GGA-PBE predicts that Ga2InO6Sc (R3, No. 146) (under 12 GPa pressure) has a calculated band gap of 3.2 eV.
PET-MAD-S 1.6+D3(BJ) (machine-learned potential) gives ordered Al0.25Ga0.75Sb (P-43m, No. 215) (under uniaxial strain of +1.2% in the [111] direction) a volume of 29 Å³/atom.